{"formula": "tetragonal HoSn2Zn", "sg": "P4/nmm", "xc": "r2SCAN meta-GGA", "avg. Bader charge (Ho) [e]": 1.45, "avg. Bader charge (Zn) [e]": -0.19, "avg. Bader charge (Sn) [e]": -0.63}
{"formula": "TiTa2W8", "sg": "C2/m", "xc": "r2SCAN meta-GGA", "avg. Bader charge (Ti) [e]": 1.25, "avg. Bader charge (Ta) [e]": 0.62, "avg. Bader charge (W) [e]": -0.31}